Calculated properties

calcium platinum germanide (Ca₃Pt₄Ge₄) (Immm); r²SCAN; average Bader charge of Ca: 1.46 e; average Bader charge of Pt: -1.09 e; average Bader charge of Ge: 0.00 e
zirconium aluminum boride (ZrAl₂B₂₈) (P1); r²SCAN; average Bader volume per Zr atom: 13.3 Å3; average Bader volume per Al atom: 5.0 Å3; average Bader volume per B atom: 7.9 Å3
TaNb2C2 (R-3m); r²SCAN; size of the Nb NMR quadrupolar coupling CQ: 13.2 MHz; highest Nb NQR frequency: 2.20 MHz; EFG Vzz (C): -0.05 ×10²¹ V/m²; asymmetry parameter of the electric field gradient at C: 0.00
Y₂Pd₃ intermetallic (Cmce); r²SCAN; 4d orbital population per Y atom (occupied states): 1.9; mean energy of the filled yttrium 4d states measured from the Fermi level: -2.47 eV; 4d orbital population per Pd atom (occupied states): 9.3; mean energy of the filled palladium 4d states measured from the Fermi level: -3.29 eV
Y₂Rh₃Au intermetallic (R3̄m); r²SCAN; 4d orbital population per Y atom (occupied states): 2.0; mean energy of the filled yttrium 4d states measured from the Fermi level: -2.62 eV; 4d orbital population per Rh atom (occupied states): 8.4; mean energy of the filled rhodium 4d states measured from the Fermi level: -2.43 eV; 5d orbital population per Au atom (occupied states): 9.5; mean energy of the filled gold 5d states measured from the Fermi level: -5.54 eV
cesium copper scandium bromide (CsCuScBr₆) (P1); r²SCAN+rVV10; electron effective mass at 7° from [110]: 2.8 m_e; electron effective mass at 17° from [11̄1]: 6.5 m_e; electron mass 18° off the ab-plane normal: 30 m_e
CeCr₂IO₈ (Cmmm); r²SCAN; average Bader volume per Ce atom: 15.2 Å3; average Bader volume per Cr atom: 8.3 Å3; average Bader volume per I atom: 10.8 Å3; average Bader volume per O atom: 12.5 Å3
Rb2Ga2P2S9 (Pmn21); r²SCAN+rVV10; stiffness coefficient c11: 62.5 GPa; stiffness coefficient c12: 6.1 GPa; stiffness coefficient c13: 9.5 GPa; stiffness coefficient c22: 28.3 GPa; stiffness coefficient c23: 7.8 GPa; stiffness coefficient c33: 37.4 GPa
Sc4PdAl (F-43m); r²SCAN; Fermi-level density of states: 0.84 per eV per atom
Ag₂Zn intermetallic (I4/mmm); r²SCAN; ωp: 8.92 eV; r.m.s. Fermi speed: 13.2 ×10⁵ m/s; product of electrical resistivity ρ and carrier mean free path λ: 8.58 ×10⁻¹⁶ Ω m²; smallest intraband plasma frequency: 8.89 eV; ωp,max: 8.98 eV; figure of merit ρλ along the optimal transport axis: 8.27 ×10⁻¹⁶ Ω m²
Zr₂Si₂TeS (P4mm); r²SCAN; stiffness coefficient c11: 228 GPa; stiffness coefficient c12: 47.2 GPa; stiffness coefficient c13: 39.3 GPa; stiffness coefficient c33: 65.2 GPa; stiffness coefficient c44: 53.6 GPa; stiffness coefficient c66: 101 GPa
HfAgZn₁₁ intermetallic (C2/m); r²SCAN; 5d orbital population per Hf atom (occupied states): 3.9; mean energy of the filled hafnium 5d states measured from the Fermi level: -1.99 eV; 4d orbital population per Ag atom (occupied states): 9.8; mean energy of the filled silver 4d states measured from the Fermi level: -5.93 eV; 3d orbital population per Zn atom (occupied states): 10; mean energy of the filled zinc 3d states measured from the Fermi level: -7.87 eV